- α-cristobalite SiO2(101) with 4.9 single silanols per nm², band of the Si-O stretch of OH bonded to Si (mixed with the bend of OH bonded to Si; motion of the slab's own bonds; 5 modes per cell) at the reacting site before the step O-H* + GaMe3 → O-GaMe2* + CH4, 1.6 nm² cell: PBEsol (remark: not checked against measurements) infrared intensity (per cell, field normal to the surface) 300 km/mol